Computed values

With PBEsol, we obtain for Ir4NiAu in P4/mmm a volume of 14.0 Å³/atom.
Calculations on ScBi3As4O16 in No. 3 with r2SCAN (remark: doubtful: two programs disagree under PBEsol) yield a mean electron mass of 1.13 m_e.
Calculations on CdTlN3O6 in No. 146 with PBEsol yield a lowest optical phonon at the zone centre (negative if imaginary) of 38.47 cm⁻¹, a mean electronic relative permittivity of 3.591, a long-wavelength refractive index (mean over directions) of 1.895 and a birefringence (extraordinary less ordinary index) of 0.004.
Calculations on CaScSe2 in No. 123 with r2SCAN yield an elastic constant C13 of 19.26 GPa, an elastic constant C33 of 159.7 GPa, an elastic constant C44 of 34.79 GPa, a Poisson's ratio (Hill average) of 0.225, a longitudinal speed of sound in a polycrystal of 5.381 km/s and a transverse speed of sound in a polycrystal of 3.206 km/s.
With SevenNet-l3i5+D3(BJ) (machine-learned potential), we obtain for SeP2O6F2 in No. 147 a bulk modulus of 31 GPa.
Calculations on WCo in No. 51 (+1.5% biaxial strain in the (001) plane) with r2SCAN+rVV10 yield a density of states within about 0.2 eV of the Fermi level of 0.824 states/eV per atom, a mean Fermi velocity of 3.909 10⁵ m/s, an energy relative to the unstrained cell of 9.942 meV/atom and a mean in-plane stress, positive in tension of 8.344 GPa.
With r2SCAN, we obtain for In2AlGaP2Sb2 in No. 8 (-2.4% biaxial strain in the (010) plane) a volume of 26.3 Å³/atom.
With PET-OMat-S (machine-learned potential), we obtain for Zn3S2Te in No. 119 an energy of formation of -0.65 eV/atom.
With SevenNet-0 (machine-learned potential), we obtain for AlTlBi2 in I-42d an elastic constant C44 of 12.97 GPa, a Poisson's ratio (Hill average) of 0.371, a longitudinal speed of sound in a polycrystal of 2.405 km/s, a transverse speed of sound in a polycrystal of 1.090 km/s and an elastic Debye temperature of 108.3 K.
With HSE06, we obtain for CdAlAsO in Pca21 an energy of formation of -1.03 eV/atom.
Calculations on MgZnSSe in Pmm2 (+2% biaxial strain in the (001) plane) with LAK yield a theoretical band gap of 2.90 eV.
Calculations on Al2TeSe4 in I4/m with SOGGA yield a static permittivity of 17.4.
With r2SCAN, we obtain for LuAgSSe in No. 166 (-3% biaxial strain in the (11-20) plane) a volume of 22.0 Å³/atom.
With r2SCAN+SOC, we obtain for InGaS2Se in Cm (+0.75% biaxial strain in the (001) plane) a volume of 25.5 Å³/atom.
Calculations on CaZrN2 in No. 166 with PBEsol yield a highest zone-centre vibration of the computed cell of 603.2 cm⁻¹.
Calculations on SrCdO2 in No. 62 (on the lattice of SrZnO2) with PBEsol yield a lowest optical phonon at the zone centre (negative if imaginary) of 65.64 cm⁻¹.
With r2SCAN+D3(BJ), we obtain for BaSe3 in Aea2 a mean electron mass of 0.63 m_e.
With PBEsol, we obtain for Rb2PdAgF6 in No. 225 (remark: doubtful: a missing or small moment may come from starting with too little spin, or none) a density of states within about 0.2 eV of the Fermi level of 0.373 states/eV per atom.
Calculations on thortveitite-type Sc2Ge2O7 in No. 12 with GW (G₀W₀@PBE) yield a theoretical band gap of 6.60 eV.
Calculations on RhPt in No. 166 with PET-OMat-S (machine-learned potential) yield an energy of formation of -0.02 eV/atom.
Calculations on Y6AlGaSe4 in No. 12 with r2SCAN yield an energy of formation of -1.59 eV/atom.
With r2SCAN, we obtain for wurtzite AlN in P63mc (-1% uniaxial strain along [0001]) a lattice constant a of 3.111 Å, a lattice constant c of 4.926 Å, a density of 3.297 g/cm³, a mean distance to the nearest neighbour of 1.885 Å, a shortest distance from N to its first shell of neighbours of 1.885 Å and a longest distance from N to its first shell of neighbours of 1.891 Å. When unstrained AlN (wurtzite, P63mc) is measured, a = 3.112 Å (300 K) and the density is 3.26 g/cm³ (300 K).
With PET-OMat-S (machine-learned potential), we obtain for ZnNi2AuN in No. 123 an energy of formation of 0.00 eV/atom.
With PBEsol, we obtain for cubic CsCdCl3 (+4.5% biaxial strain in the (001) plane, other dimensions held) an energy relative to the unstrained cell of 24.33 meV/atom and a mean in-plane stress, positive in tension of 2.874 GPa.
Calculations on LiAs3O8 in C2/m with r2SCAN+rVV10 yield an energy of formation of -1.42 eV/atom.
Calculations on NaCuHgSnSe4 in I-4 (-1.2% biaxial strain in the (110) plane) with r2SCAN+rVV10 yield a theoretical smallest direct gap of 0.231 eV.
Calculations on Ti2ZnN in No. 194 (+1% biaxial strain in the (0001) plane) with PET-MAD-S 1.6 (machine-learned potential) yield a volume of 13.0 Å³/atom.
With LDA, we obtain for CaHfNi2 in No. 123 a density of states within about 0.2 eV of the Fermi level of 0.640 states/eV per atom and a mean Fermi velocity of 4.014 10⁵ m/s.
With v2-sregTM, we obtain for Ta2Nb3VC6 in No. 156 a density of states within about 0.4 eV of the Fermi level of 0.387 states/eV per atom.
With HSE06, we obtain for ZnCrF6 in No. 148 (+1.2% uniaxial strain along [0001]) a volume of 12.9 Å³/atom.
With r2SCAN, we obtain for KRhTe2 in R-3m a lattice constant a of 4.107 Å, a lattice constant c of 23.15 Å, a density of 5.853 g/cm³ and a mean distance to the nearest neighbour of 2.899 Å.
Calculations on Ta6BSi2 in P-62m with MACE-MPA-0 (machine-learned potential) yield a shear modulus (Hill average) of 109.3 GPa, a Young's modulus (Hill average) of 278.3 GPa, an elastic constant C11 of 337.6 GPa, an elastic constant C12 of 153.9 GPa, an elastic constant C13 of 133.7 GPa and an elastic constant C33 of 323.6 GPa.